With SOGGA, we obtain for Al4Ni3Fe in P4/mmm, no. 123 a density of states within about 0.2 eV of the Fermi level of 0.596 states/eV per atom.
With PBEsol, we obtain for Pt2AgSi in C2/m, no. 12 (lattice parameters set to RhPt2Si values) a calculated band gap of 0.0 eV.